Simulation summary

Al₂GaYN₄ [C2/m, No. 12] (-1% uniaxial strain along [100]) was studied in LAK (remark: doubtful: it relaxed to a cell whose proportions differ from the given one's by over 8%), where its cell volume per atom equals 10.8 Å³/atom.